Compound & System & Theory & Remark & Result \\
\hline
ZnO (P63mc) at a doping level of 2.6×10²¹ cm⁻³ (6.25% substitution of Zn by Hf) & non-SOC calculation, ordered array of charge-neutral dopants, undoped r2SCAN cell parameters, dopant point group 3m & LAK on r²SCAN geometries & the same calculation in HSE06 missed its lab check; another form is close in energy, and other methods may prefer it; the Fermi level is uncertain & ε$_{F}$ − ε$_{v}$ 3.505 eV; blue shift of the absorption edge 2.386 eV \\
S_N-doped cubic BN (F-43m) at 1.56% N-site occupancy (1.3×10^21 cm^-3) & periodically doped with neutral impurities, r2SCAN cell parameters from before doping, excluding SOC & HSE06 on r²SCAN geometries & this method missed its lab check & ε$_{F}$ − ε$_{v}$ 6.075 eV; optical effective mass of the conduction electrons 0.409 mₑ; ω$_{p}$ (unscreened) 2.12 eV \\
ZnSe (F-43m) at a substitutional Cl doping level of 3.4×10²⁰ cm⁻³ (Se-site dopant fraction x = 1.56%) & periodically doped with neutral impurities, r2SCAN cell parameters from before doping, excluding SOC & LAK on r²SCAN geometries & the same calculation in HSE06 missed its lab check & ε$_{F}$ − ε$_{v}$ 3.055 eV; blue shift of the absorption edge 0.807 eV; optical effective mass of the conduction electrons 0.323 mₑ; ω$_{p}$ (unscreened) 1.21 eV \\
crystalline AlAs (F-43m) containing 6.25 Si_Al impurities per hundred Al sites (1.4×10²¹ cm⁻³) & periodically doped with neutral impurities, r2SCAN cell parameters from before doping, excluding SOC & HSE06 on r²SCAN geometries & this method missed its lab check; the Fermi level is uncertain & ε$_{F}$ − ε$_{v}$ 2.449 eV \\